Computed values

At the r2SCAN+rVV10 level, SnMoS2Se2 [C2/m, monoclinic] shows a ρ of 5.411 g/cm^3, a mean NN distance of 2.481 Å, a unit-cell edge length a of 13.13 Å, a lattice parameter b of 3.534 Å, a unit-cell edge length c of 6.583 Å and a β (conventional cell) of 118.7 °. At the HSE level, the calcium zinc oxide Ca4ZnO5 [I4, tetragonal] (+0.5% biaxial strain in the (001) plane) shows a theoretical lowest direct band-gap energy E_dir of 4.780 eV, a strain energy per atom of 0.418 meV/atom and a half-trace of the in-plane stress tensor (compression negative) of 1.246 GPa. According to rev-vdW-DF2, Hf3SSe2Te3 [P3m1, trigonal] has a DOS within ~0.2 eV of EF of 0.235 states/eV per atom. At the HISS level, PbWO4 [C2/c] (on the lattice of CeWO4) shows a theoretical energy gap of 2.8 eV. In the lab, unstrained PbWO4 (scheelite, I41/a) shows a band gap of 3.9 eV. According to r²SCAN, Ag4TeSeS6 [P1, triclinic] has an absorption edge at α = 10 μm⁻¹ of 1.976 eV, a 589 nm reflectivity of 32.90 %, an index of refraction at 589 nm of 3.546, an absorption index k at 589 nm of 0.688, an index of refraction at 193 nm of 2.086 and an absorption index k at 193 nm of 1.361. At the r2SCAN+rVV10 level, C14H4Br10 [P-1, triclinic] shows a theoretical lowest direct band-gap energy E_dir of 3.003 eV. According to LMBJ, the potassium lithium cadmium oxide KLiCdO2 [C2/m, monoclinic] has a theoretical lowest direct band-gap energy E_dir of 3.358 eV. According to MACE-MPA-0 (machine-learned potential), the thallium scandium oxide TlScO2 [Ima2, orthorhombic] has a lowest optical phonon frequency at Γ (imaginary shown as negative) of 25.50 cm-1. At the DD-RSH-CAM level, C4H4O2 [P2_1, monoclinic] (+3% biaxial strain in the (001) plane, other dimensions held) shows a theoretical energy gap of 7.7 eV. According to HSEsol, BeMg2SeTe2 [Imm2] has a theoretical energy gap of 2.4 eV. At the HSE level, the cadmium zinc oxide CdZn4O5 [I4/mmm, tetragonal] (+2% biaxial strain in the (001) plane, other dimensions held) shows a mean NN distance of 2.100 Å, a d_min(Zn–first shell) of 2.055 Å and a distance from zinc to the furthest atom in its first coordination sphere of 2.323 Å. According to r2SCAN+D3(BJ), HfZrMoS6 [P-31c] (remark: doubtful: the cells may be in different spin or electronic states, so their differences needn't come from the stated change) has a ρ of 4.894 g/cm^3, a mean NN distance of 2.483 Å and a unit-cell edge length a of 6.140 Å. According to r2SCAN-L, the Hf-Zr-Fe compound Hf3ZrFe4 [I4/mmm, tetragonal] (I4/mmm order with 50% unlike pairs) (remark: doubtful: it includes the strain energy of another functional's geometry) has a formation energy of -0.3 eV/atom. According to v2-sregTM, Sc2HfZrRh12 [I4/mmm] has a DOS within ~0.4 eV of EF of 0.906 states/eV per atom. At the r²SCAN level, the scandium aluminum nitride Sc9Al3N2 [P-3m1, trigonal] (-1.5% biaxial strain in the (0001) plane) shows a cell volume per atom of 18 Å³ per atom. According to HISS, Co4Nb3Ge2Si2 [Immm, orthorhombic] has a cell volume per atom of 13 Å³ per atom.